DFT results

| formula | space group | case | theory | remark | RPBE max. site moment [μ_B] |
|---|---|---|---|---|---|
| tetragonal HoFe2Ge2 | I4/mmm | compare: elements | RPBE | 4f moments left out | 2.43 |